DFT results

compound	case	method	stretched Ru-O bond length in the TS geometry (bond breaking) [Å]	abs(ν_imag) at the TS, rigid slab [cm^-1]	net Bader charge of the adsorbate at the transition state [e]	ΔZPE‡ (forward) [eV]
elementary step Ru(acac)2(CO)2(ads) → Ru(acac)(CO)2(ads) + acac(ads) on CH3-precovered Ru(0001) (5.0 CH3/nm²)	1.59 nm² cell, acac: acetylacetonate	rev-vdW-DF2	2.82	82	-1.37	-0.05